Within r2SCAN+rVV10, La4S2Br3 (P-3m1, #164) is found to have a R(450 nm) of 21 %, a R(550 nm) of 32 %, a R(633 nm) of 62 % and a R(650 nm) of 67 %.

Within r2SCAN meta-GGA, AlGa (C2/m, #12) is found to have a R(450 nm) of 93 %, a R(550 nm) of 94 %, a R(633 nm) of 94 % and a R(650 nm) of 94 %.

Within r2SCAN meta-GGA, CoMgLa2 (C2/m, #12) is found to have a R(450 nm) of 55 %, a R(550 nm) of 54 %, a R(633 nm) of 55 % and a R(650 nm) of 56 %.

ScZrNiIr (F-43m) was studied in r2SCAN meta-GGA, where its R(450 nm) equals 36 %, its R(550 nm) equals 38 %, its R(633 nm) equals 46 % and its R(650 nm) equals 49 %.

AgNbZr (P4/nmm, #129) was studied in r2SCAN meta-GGA, where its R(450 nm) equals 56 %, its R(550 nm) equals 59 %, its R(633 nm) equals 56 % and its R(650 nm) equals 56 %.

SnGaPdSr (R3m, #160) was studied in r2SCAN meta-GGA, where its R(450 nm) equals 35 %, its R(550 nm) equals 49 %, its R(633 nm) equals 54 % and its R(650 nm) equals 56 %.

Within r2SCAN meta-GGA, Ag2RhMg8 (Immm, #71) is found to have a R(450 nm) of 68 %, a R(550 nm) of 60 %, a R(633 nm) of 57 % and a R(650 nm) of 57 %.

Within r2SCAN meta-GGA, Ti2Rh5Pt (Pbam) is found to have a R(450 nm) of 72 %, a R(550 nm) of 64 %, a R(633 nm) of 66 % and a R(650 nm) of 67 %.

Within r2SCAN meta-GGA, AgTaZr (P4/nmm, #129) is found to have a R(450 nm) of 56 %, a R(550 nm) of 59 %, a R(633 nm) of 53 % and a R(650 nm) of 53 %.

Ni2HfMg (P4/mmm, #123) was studied in r2SCAN meta-GGA, where its R(450 nm) equals 43 %, its R(550 nm) equals 40 %, its R(633 nm) equals 44 % and its R(650 nm) equals 45 %.

SrLaSn (P63/mmc) was studied in r2SCAN meta-GGA, where its R(450 nm) equals 46 %, its R(550 nm) equals 50 %, its R(633 nm) equals 48 % and its R(650 nm) equals 47 %.

Within r2SCAN meta-GGA, Al2Ag4Sr3 (C2/m, #12) is found to have a R(450 nm) of 63 %, a R(550 nm) of 65 %, a R(633 nm) of 64 % and a R(650 nm) of 64 %.

CaSr5As4 (Immm, #71) was studied in r2SCAN+rVV10, where its R(450 nm) equals 32 %, its R(550 nm) equals 32 %, its R(633 nm) equals 28 % and its R(650 nm) equals 27 %.

Zn4Rh5Hf (P4/mmm, #123) was studied in r2SCAN meta-GGA, where its R(450 nm) equals 46 %, its R(550 nm) equals 50 %, its R(633 nm) equals 51 % and its R(650 nm) equals 51 %.

Within r2SCAN meta-GGA, AgSr2Ge (Fm-3m, #225) is found to have a R(450 nm) of 56 %, a R(550 nm) of 49 %, a R(633 nm) of 50 % and a R(650 nm) of 51 %.

Within r2SCAN+rVV10, C16H8Cl3Cu2N4S4Se4 (P-1, #2) is found to have a R(450 nm) of 13 %, a R(550 nm) of 20 %, a R(633 nm) of 18 % and a R(650 nm) of 17 %.